DFT results

With GGA-PBEsol, we obtain for the band of the Hf-F stretch of F bonded to two Hf (mixed with the antisymmetric Hf-F stretch of F bonded to three Hf; skeletal bend at Hf bonded to five F and three O; 6 modes per cell) on fluorinated monoclinic HfO2(-111), with 18.3 F per nm² (1.3 nm² cell) (remark: such values missed their lab check in r2SCAN+rVV10; less sure, as it couples to atoms that were held) an intensity-weighted harmonic frequency ΣI_iω_i/ΣI_i of 536 cm⁻¹.
With HSE06 on r²SCAN+rVV10 geometries, we obtain for Ga-doped wurtzite Al$_{0.83}$Sc$_{0.17}$N with Ga on 50% of cation sites (stress-free, one quasi-random Ga24Al16Sc8N48 cell, lowest unconstrained path found for polarization reversal in 48 formula units) (remark: not checked against measurements) a ΔE$_{sw}$ (switching barrier) of 87.7 meV per formula unit.
Calculations on loss of neutral PF$_3$ on electron ionization of gas-phase Cr(PF$_3$) to leave Cr⁺ and 2 free electrons with CCSD(T)//ωB97X-D3(BJ) (remark: not checked against measurements) yield an E$_{th}$ (thermochemical, 0 K) of 6.82 eV.
With r²SCAN, we obtain for an O atom (bonded to 2 In and 1 Ga; to 2 In and 2 Ga without the defect; 2.89 Å from the defect) at interstitial H (charge +1; as a hydroxyl; nearest metals Ga at 2.4 Å, Ga at 2.5 Å, In at 2.7 Å, Ga at 2.8 Å and Ga at 3.0 Å) in In-Ga-O in the amorphous phase (In:Ga at. ratio 1:5) (remark: not checked against measurements; a learned potential made the glass; without the cell's charged background, about 0.2 eV higher per unit of positive charge; with the core hole its sign may differ) an initial-state O 1s core-level binding energy shift relative to the O average in the defect-free film of -0.52 eV and an initial-state O 1s core-level binding energy shift relative to the same atom in the defect-free structure of -0.08 eV.
With CCSD(T)//PBE0-D3(BJ), we obtain for the gas-phase reaction Ir(iPr-amd)(CO)2 → Ir(CO)2 + iPr-amd (iPr-amd: N,N'-diisopropylacetamidinato) (remark: not checked against measurements; spin-orbit coupling is treated only roughly) a DH_298 (bond dissociation enthalpy) of 441.1 kJ mol⁻¹.
With ωB97M-V//ωB97X-D3(BJ), we obtain for the gas-phase dissociative electron attachment e⁻ + Ru(acac)2(CO) → Ru(acac)(CO)⁻ + acac (acac: acetylacetonato) (remark: not checked against measurements; a ground state's spin is unsure) an E$_{th}$ (thermochemical, 0 K) of 2.60 eV.
Calculations on a vacant zirconium site (Va$_{Zr}$) in ordered Hf$_{0.5}$Zr$_{0.5}$O$_2$ (Pc) (polar orthorhombic phase, Hf and Zr in alternate (001) planes, charge -1, spin 1/2, about C1 symmetry, nucleus: Hf with 7 O at 2.02 to 2.39 Å, 2.39 Å from the atom with the most spin) with r²SCAN on HSE06 geometries (remark: the state is in doubt) yield a Voronoi spin population of the atom of -0.001 electrons.
With harmonic transition-state theory on r²SCAN+rVV10//rev-vdW-DF2, we obtain for the elementary step CHCHC* + * → CHC* + CH* on tetragonal WSi$_2$(112) with Si termination (remark: the same calculation in rev-vdW-DF2 missed its lab check on barriers; the surface itself rearranges; a much lower path may exist) a log10 of the reverse rate constant in s⁻¹ at 300 °C, per site at unit coverages of -7.9.
With r²SCAN, we obtain for a Ga atom (bonded to 4 O; 3.83 Å from the defect) at an O vacancy holding two H (charge 0; as two H on metals; the missing O was bonded to 3 Zn; nearest metals Zn at 1.6 Å, Zn at 2.1 Å, Zn at 2.3 Å, Zn at 3.1 Å and In at 3.7 Å) in a-InGaZnO$_4$ model prepared by cooling at 270 K/ps (remark: such values missed their lab check; a learned potential made the glass) a ⁷¹Ga quadrupolar coupling constant C_Q of 11.9 MHz and a η (EFG) of 0.71.
With r²SCAN with half a core hole, we obtain for an O atom (neighbours Ga at 1.80 Å (which has 4 O), Zn at 1.96 Å (4 O), Zn at 1.96 Å (4 O)) in a-InGaZnO (In:Ga:Zn = 1:1:2) (defect-free, quenched sample 2, 1 eV broadening, energy scale calibrated to ZnO's measured peak) (remark: such values missed their lab check; a learned potential made the glass) an O K-edge onset energy (σ = 0.25 Mb) of 532.13 eV, a center of gravity of the O K-edge absorption from 528 to 548 eV of 538.89 eV, a position of the 1st of 3 absorption peaks at the O K edge of 537.2 eV, an energy of the 2nd of 3 peaks in the O K-edge XANES of 540.7 eV and an O K-edge photoabsorption peak location (no. 3 of 3) of 542.7 eV.
Calculations on the etch step (*N)2(*NH)Si(OH) + HCl(g) → (*N)2SiCl(OH)···*NH2 (HCl adding across the Si-N back bond (to *NH)) on (0001)-oriented β-Si$_3$N$_4$ covered by NH$_2$ and NH species at respective areal densities of 6.0 and 6.0 per nm² (1.50 nm² cell) with rev-vdW-DF2//r²SCAN+rVV10 (remark: not checked against measurements) yield an E$_{ads}$ = E(surface + reactant) − E(surface) − E(reactant) of -0.58 eV.
Calculations on Sn:HfO$_2$ in the antipolar Pbca phase, 37.5 cation% Sn (stress-free, one quasi-random Hf20Sn12O64 cell) with r²SCAN+rVV10 yield an average Bader charge of Sn of 2.60 e, an average Bader charge of Hf of 2.73 e and an average Bader charge of O of -1.34 e.
Calculations on HF-dosed SiO$_2$ (101) surface (α-cristobalite, initially 4.9 ≡Si-OH per nm², all single silanols) after adsorption of 2.5 HF per nm² (1.63 nm² cell) with r²SCAN+rVV10 yield a number of severed backbonds in the slab cell of 0.0.
With ωB97M-V//r²SCAN+rVV10 with a CCSD(T) cluster correction, we obtain for the etch step (*Si)3SiH + HF(g) → (*Si)3SiF + H2(g) (HF replacing H) on Si(111) with every top Si atom bearing a single H (1.15 nm² cell) (remark: r2SCAN+rVV10 missed its lab check on barriers) an activation barrier relative to the adsorbed state of 1.65 eV, a transition-state energy vs. reactants at infinite separation of 1.55 eV and a transition-state energy relative to the adsorbed products of 2.50 eV.
Calculations on the reaction Ni(acac)2* + H* → Ni(acac)* + Hacac* on Si-terminated NiSi2(111) (Hacac: acetylacetone (enol), acac: acetylacetonate) with optB88-vdW//rev-vdW-DF2 (remark: the same calculation in rev-vdW-DF2 missed its lab check; the path may rise further; only an estimate, as no saddle converged) yield an energy barrier measured from the isolated adsorbed reactants of 0.95 eV.
Calculations on the reaction Rh(CH2CHCH2)3* + O* → Rh(CH2CHCH2)2(CH2CHCH)* + OH* on Rh(111) precovered with 5.1 O per nm² (1.57 nm² cell) with harmonic transition-state theory on rev-vdW-DF2 (remark: this method missed its lab check on clean surfaces' barriers; may be too fast, as any rise to the separated fragments isn't counted) yield a log10 of the site-normalized forward rate constant in s⁻¹ at unit coverages, 200 °C of 6.5, a log10 of the site-normalized forward rate constant in s⁻¹ at unit coverages, 300 °C of 7.6 and a log10 of the site-normalized forward rate constant in s⁻¹ at unit coverages, 400 °C of 8.4.